Simulation summary

AlSb(001) with a Ta overlayer by r²SCAN → specific interfacial energy 0.935 J m-2
Y3ScO in #221 by r²SCAN → first-stage gravimetric Mg uptake capacity 18.5 %
Fm-3m Cs2GeF6(111) on 4H SiC(0001)A by r²SCAN+rVV10 → closest atomic contact across the interface 2.44 angstrom
Ba3Sn2P4 in P21/c by r²SCAN+rVV10 → shear elastic modulus 25 GPa, elastic modulus (E) 64 GPa
film of fcc Cu(111) on hexagonal Si3N4(10-10), lattice match 2 by r²SCAN+rVV10 (remark: this method failed a lab check: work of separation) → work of separation (WoS) 2.07 J m-2
film of rhombohedral KYS2(0001) on rhombohedral Al2O3(0001) by r²SCAN+rVV10 → work of separation (WoS) 0.715 J m-2, closest atomic contact across the interface 2.49 angstrom, interfacial dipole -2.38 eV
film of trigonal BaMg2P2(10-11) on tetragonal CuInSe2(101) by r²SCAN+rVV10 → work of separation (WoS) 0.698 J m-2, closest atomic contact across the interface 2.15 angstrom, interfacial dipole -1.23 eV
P4/nmm PaAs2(001) on Fm-3m Ac(100) by r²SCAN+rVV10 → work of separation (WoS) 1.69 J m-2, closest atomic contact across the interface 3.27 angstrom, ΔΦ (PaAs2 relative to Ac) 1.93 eV